Calculated properties

Crystal; Symmetry; Case; Functional; Lowest direct QP gap from one-shot GW starting from r2SCAN [eV]; ΔEg (direct minus fundamental, G0W0 from r²SCAN) [eV]
TlOCl; R-3m; start: r²SCAN; G0W0 from r2SCAN; 2.10; 0.20
NaZnO3H3; P42bc; -; G0W0 from r2SCAN; 6.76; 0.06
GaBr2O6Cl; P21; -; G0W0 from r2SCAN; 5.18; 0.09
MgRh2O4; P2/m; -; G0W0 from r2SCAN; 2.08; 0.06
HgV2O6; P-1; -; G0W0 from r2SCAN; 4.10; 0.12
In2Se2S; Cc; start: r²SCAN; G0W0 from r2SCAN; 2.20; 0.00
cubic Na3PSe4; I-43m; -; G0W0 from r2SCAN; 2.83; 0.00
MgCdGeSe4; I-4; -; G0W0 from r2SCAN; 2.71; 0.00
Cd3Li2SiAs4; I-42m; start: r²SCAN; G0W0 from r2SCAN; 1.12; 0.00
Na5AsS4F2; Amm2; -; G0W0 from r2SCAN; 4.18; 0.07
thallium fluoride (TlF); P4/nmm; start: r²SCAN; G0W0 from r2SCAN; 4.72; 0.15
beryllium rhodium oxide (BeRh2O4); Pnma; -; G0W0 from r2SCAN; 2.19; 0.05
sodium yttrium sulfide (NaYS2); R-3m; -; G0W0 from r2SCAN; 4.91; 0.89
La2GeI2; R-3m; start: r²SCAN; G0W0 from r2SCAN; 0.78; 0.05
Bi2LuO4Cl; P4/mmm; start: r²SCAN; G0W0 from r2SCAN; 3.12; 0.12
Cd3(BO3)2; R-3c; start: r²SCAN; G0W0 from r2SCAN; 4.07; 0.14
TaI3F6; P1; start: r²SCAN; G0W0 from r2SCAN; 3.69; 0.00
Ca2H3I; P-3m1; start: r²SCAN; G0W0 from r2SCAN; 4.34; 0.92
SrTa4O11; P6322; start: r²SCAN; G0W0 from r2SCAN; 5.54; 0.12
lithium chloride (LiCl3); C2/m; start: r²SCAN; G0W0 from r2SCAN; 4.66; 0.11
Ca3NaSbTe5; Cm; start: r²SCAN; G0W0 from r2SCAN; 2.35; 0.23
LiIO2F2; Cmcm; start: r²SCAN; G0W0 from r2SCAN; 7.30; 0.30
Rb2HgTe2; C2/m; -; G0W0 from r2SCAN; 3.43; 0.14
βII-ZnLi2SiO4; -; -; G0W0 from r2SCAN; 7.27; 0.04